Q: What does r2SCAN give for nickel aluminum zirconium nitride (NiAl2ZrN4) (space group Pc)?
A: The E_form is -1.25 eV per atom.

Task: estimate the r2SCAN result for GdB2 (space group P6/mmm).
Answer: E_form -0.52 eV per atom

Q: What does r2SCAN+rVV10 give for molybdenum telluride (MoTe) (space group C2/m)?
A: The E_form is -0.25 eV per atom.

Q: What does r2SCAN give for Hf3Ta2InGaSi (space group P21/m)?
A: The E_form is -0.48 eV per atom.

Task: estimate the r2SCAN+U result for La2MnTiO6 (space group P21/c).
Answer: E_form -3.39 eV per atom

Q: What does r2SCAN+U give for lanthanum iron iridium oxide (La2FeIrO6) (space group P21/c)?
A: The E_form is -2.59 eV per atom.

Task: estimate the r2SCAN result for lithium niobium manganese hydride (Li6Nb4Mn5H30) (space group Imm2).
Answer: E_form -0.21 eV per atom

Q: What does r2SCAN+rVV10 give for cesium copper telluride (CsCuTe4) (space group P213)?
A: The E_form is -0.32 eV per atom.

Q: What does r2SCAN give for lithium vanadium oxide (LiV6O15) (space group Cm)?
A: The E_form is -2.50 eV per atom.

Task: estimate the r2SCAN result for theta-Al2O3.
Answer: E_form -3.29 eV per atom
As measured, Al2O3 (α, R-3c) has a formation enthalpy of -400.4 kcal/mol (298.16 K).

Q: What does r2SCAN give for yttrium nickel aluminum oxide (Y3Ni2Al3O12) (space group Ia-3d)?
A: The E_form is -2.90 eV per atom.

Task: estimate the r2SCAN result for Ta3BC2 (space group Pmmn).
Answer: E_form -0.73 eV per atom

Task: estimate the r2SCAN result for Sr3Lu2Fe2Nb2As2N6S (space group Immm).
Answer: E_form -1.33 eV per atom

Task: estimate the r2SCAN result for K3SrNb2Mo2O12 (space group Fdd2).
Answer: E_form -2.62 eV per atom

Q: What does r2SCAN+rVV10 give for Hf2PNS (space group R-3m)?
A: The E_form is -1.54 eV per atom.

Q: What does r2SCAN+rVV10 give for AuSbO2 (space group P1)?
A: The E_form is -1.10 eV per atom.